Computed values

Ca2CuGe2 [C2/m], Ta at the Ca position (11-fold site), 1 of 12 replaced | PBEsol | energy of substitution 2.16 eV